Calculated properties

r2SCAN+rVV10 run on I/Ru(10-10) with 8.7 I atoms nm⁻² adsorbed on the originally clean surface, periodic surface cell, 0.92 nm² in area (remark: from a provisional projection; its electronic state is in doubt; r2SCAN+rVV10's magnetism here may be an artefact) finished: pre-modification mean ICOHP of the Ru-Ru back bonds that survive, at surface Ru that becomes bonded to 1 added I = -1.59 eV, average back-bond ICOHP to Ru after surface modification (unbroken bonds, surface Ru with 1 added I) = -1.54 eV